Calculated properties

Calculations on ClFNa (I4/mmm, No. 139) with PBEsol+D3(BJ) yield a formation energy per atom of -2.02 eV per atom.
With optPBE-vdW, we obtain for Al4S7Sr (C2/c, No. 15) (remark: doubtful: it includes the strain energy of another functional's geometry) a formation energy per atom of -1.47 eV per atom.
Calculations on Cl6KMnSc (P312, No. 149) with r2SCAN+rVV10 yield a formation energy per atom of -2.21 eV per atom.
Calculations on CaF6LiSc (P-6, No. 174) with HSE06 yield a formation energy per atom of -3.81 eV per atom.